MnSb2F12 [P-1] was studied in rVV10, where its magnetization M equals 0.33 Bohr magnetons per atom.
Within PBE, the (110) surface of Co2Cu [I4/mmm] (3.6 Å film) is found to have a magnetization M of 1.23 Bohr magnetons per atom.